Simulation summary

1. cubic CdBa2PoO6 (space group Fm-3m, no. 225), fluorine-on-oxygen substitution (F_{O}), on 1 of 24 sublattice sites: r2SCAN (remark: doubtful) substitution energy -2.0 eV
2. tetragonal strontium calcium bismuth oxide (Sr2Ca3Bi2O2) (space group P-4m2, no. 115): SCAN formation energy -1.9 eV per atom
3. TaMoN2 (space group P-6m2), (11-20) surface, 5.7 Å film: r2SCAN surface energy 2.5 J/m²
4. monoclinic vanadium sulfide (V3S4) (space group C2/m, no. 12): r2SCAN (remark: doubtful: the run may have ended in a false, metastable or unconverged electronic or spin state) magnetic moment 0.3 μB per atom
5. rhombohedral thorium iron hydride (ThFeH6) (space group R-3m, no. 166), neutral iron on the thorium site (Fe_{Th}), 32-atom supercell: PBEsol net spin moment of the cell 4 μB, largest spin moment on one atom 3.062 μB
6. monoclinic CdAg2SiS3Se (space group Cm, no. 8), (010) facet, thickness t = 11.7 Å: WC ionization energy 5.8 eV
7. tetragonal AmOCl (space group P4/nmm, no. 129), (100) facet, thickness t = 7.9 Å: PBEsol largest spin moment on one atom 5.337 μB
8. FeAgCs2Cl6 double perovskite, neutral silver self-interstitial (Ag_{i}), vs. pure elements, 40 atoms/cell: r2SCAN+rVV10 (remark: not the ground state) formation energy 1.3 eV